r²SCAN gives η-MgZn$_2$ (P6$_3$/mmc, hexagonal) a density of states at the Fermi level of 0.21 per eV per atom.
r²SCAN gives tetragonal Y$_3$Pd$_{12}$Sn intermetallic (P4/mmm, tetragonal) a density of states at the Fermi level of 0.29 per eV per atom.
r²SCAN gives hexagonal EuIn$_2$ intermetallic (P6$_3$/mmc, hexagonal) a density of states at the Fermi level of 0.16 per eV per atom.
r²SCAN gives Ca2Pd4CuSb3 (P-4m2) a density of states at the Fermi level of 0.44 per eV per atom.